DFT results

PBE gives CdZnTe2 (space group P-4m2) a volume of 32.8 Å³ per atom. PBE predicts that ordered Sc0.5Ga0.5N (space group #166) has a volume of 10.7 Å³ per atom. r2SCAN predicts that a two-dimensional structure of TiSTe (remark: doubtful) has a work function of 5.06 eV. r2SCAN predicts that ordered Sn0.25Si0.75O2 (space group #12) (C2/m-type ordering) has a volume of 8.8 Å³ per atom. r2SCAN gives ZrOSe (space group F-43m) a density of 5.820 g/cm³, a mean distance to the nearest neighbour of 2.584 Å, a lattice constant a of 5.967 Å and a mean distance from the Se site to its 4 nearest neighbours of 2.584 Å. PBE predicts that YNi2B2Ge (space group I4/mmm) has a calculated band gap of 0.00 eV. LDA gives rock-salt AgF (uniaxial [001] strain of +1.2%) a density of 7.667 g/cm³, a mean distance to the nearest neighbour of 2.381 Å, a shortest distance from F to its first shell of neighbours of 2.381 Å, a longest distance from F to its first shell of neighbours of 2.423 Å and a mean transverse strain of -0.532 %. When unstrained AgF (rock salt (B1), Fm-3m) is measured, the density is 7.076 g/cm³. PBE predicts that ω-Ta has a density of states within about 0.2 eV of the Fermi level of 1.044 states/eV per atom and a mean Fermi velocity of 4.551 10⁵ m/s. HSE06 predicts that SnHfO3 (space group R-3) (+1.5% biaxial strain in the (0001) plane) has a calculated band gap of 3.16 eV. PBEsol predicts that Fe2GaSi (space group P-6m2) has a volume of 13.3 Å³ per atom. GW (G0W0@PBE) predicts that TiSiO4 (space group #65) (uniaxial [100] strain of +0.8%) has a calculated smallest direct gap of 2.705 eV. HSE06 gives In2Ga2N3Sb (space group #38) a calculated band gap of 0.00 eV. EAM (force field) predicts that TaWCo6 (space group #187) ((0001) plane strained biaxially by +0.75%) has an energy relative to the unstrained cell of 1.675 meV/atom and a mean in-plane stress, positive in tension of 2.865 GPa. PBE gives Sr2HfTiO6 (space group #225) (uniaxial [001] strain of -1.2%) a volume of 13.2 Å³ per atom. PBE gives rhombohedral Sb (space group #166) ((0001) plane strained biaxially by +1%) a lattice constant a of 4.420 Å, a lattice constant c of 11.40 Å, a density of 6.290 g/cm³, a mean distance to the nearest neighbour of 2.962 Å, a shortest distance from Sb to its first shell of neighbours of 2.962 Å and a longest distance from Sb to its first shell of neighbours of 2.962 Å. Measurements on unstrained Sb (grey, rhombohedral, R-3m) find a = 4.308 Å. Measurements on unstrained Sb (metallic, hexagonal, R-3m) find a density of 6.684 g/cm³. PET-OMat-S (machine-learned potential) gives RhCo7 (space group C2/m) a bulk modulus of 165 GPa.